| crystal | case | theory | remark | ε(+3/+2) − E$_{VBM}$, a-InGaZnO$_{4}$ [eV] |
|---|---|---|---|---|
| V_O–N complex near the a-SiO$_{2}$/a-InGaZnO$_{4}$ interface | at a depth of 2.2 Å in amorphous InGaZnO$_{4}$ from interface 2 | r2SCAN meta-GGA | one site in one model; a metastable level in HSE06; the glass itself may hold the carrier; the defect moves or rebonds away from this site; includes a wider rearrangement of the stack; an unsure charge correction; the same calculation in HSE06 missed its lab check | 1.50 |